Computed values

NaGa5S9 (P1) (closely spaced dopants) was studied in DFT (r2SCAN), where its d_min(Na–Na) equals 3.275 angstrom.

a (11-20)-oriented SrGeF6 surface (R-3m) (d_slab = 10.7 Å) was studied in DFT (LDA) (remark: doubtful: it includes the strain energy of another functional's geometry), where its surface formation energy equals 0.35 J/m^2.

Within rev-vdW-DF2, ordered In0.875Ga0.125S (Cm) is found to have a mean Ga–neighbor distance (4 nearest neighbors) of 2.461 angstrom and a mean In–neighbor distance (4 nearest neighbors) of 2.599 angstrom.

a (0001)-oriented NbCo2Ni surface (R-3m) (d_slab = 6.2 Å) was studied in DFT-PBEsol, where its density of states N(E) averaged over approximately EF ± 0.2 eV equals 1.114 states/eV per atom, its spin polarization ratio near the Fermi energy equals -61.08 % and its maximum atom-resolved spin moment equals 0.832 μ_B.

Within PET-OMat-S (machine-learned potential), a neutral Xe_i center in Ti3TaC2 (R-3m) (24-atom supercell, elemental reference states) is found to have an energy of formation of 7.71 eV.

a (100)-oriented HfGe surface (Cmcm) (d_slab = 9.3 Å) was studied in DFT-PBEsol, where its WF equals 4.30 eV.

Within DFT-PBEsol, a (001)-oriented PbBiO2F surface (P2_1/m) (d_slab = 14.4 Å) is found to have a surface formation energy of 0.46 J/m^2.

A neutral Sn interstitial in Pt9Sn2Sb (P4/mmm) (24-atom cell, from the pure elements) was studied in hybrid DFT (HSE06) (remark: doubtful: it includes the strain energy of another functional's geometry), where its energy of formation equals 7.83 eV.

Within v2-sregTM, CaIr2SiGe (I4mm) is found to have a density of states N(E) averaged over approximately EF ± 0.2 eV of 0.273 states/eV per atom.

A neutral Te-on-Mo antisite (next to 6 Te) in WMo3S2Te6 (Imm2) (24-atom cell) was studied in TM, where its calculated energy of the lowest unoccupied state relative to the highest occupied state equals 0.000 eV.

MoZnInF6 (P312) was studied in DFT (LDA), where its calculated maximum bandgap in the neighbourhood of the Fermi energy equals 1.221 eV and its calculated energy of the lowest unoccupied state relative to the highest occupied state equals 1.221 eV.

A neutral Va_Hf center in HfNi2ZnAl4 (I4/mmm) (32-atom supercell, elemental reference states) was studied in hybrid DFT (HSE06) (remark: doubtful: it includes the strain energy of another functional's geometry), where its energy of formation equals 2.64 eV.

Within GAM, a (010) film of MgCd4Se5 (about 9 Å thick ({110} on the underlying cubic axes)) is found to have an ionization potential of 5.77 eV.

An Ag_Pd center in FeSi-type PdAl (substituted fraction x = 1/16) was studied in DFT (LDA) (remark: doubtful: it includes the strain energy of another functional's geometry), where its substitution energy equals 1.32 eV.

A Sb_Se center (next to 3 Cr and 1 Mn) in AgCr4MnSe8 (I-4m2) (substituted fraction x = 1/16) was studied in DFT (r2SCAN), where its length of lattice vector a equals 7.563 angstrom, its lattice constant c equals 10.70 angstrom, its mean dopant–neighbour distance over the 4 closest atoms equals 2.726 angstrom and its relative variation of the volume per atom equals 1.038 %.

a (010)-oriented LaIrAl surface (Pnma) (d_slab = 6.4 Å) was studied in r2SCAN+SOC, where its WF equals 3.18 eV.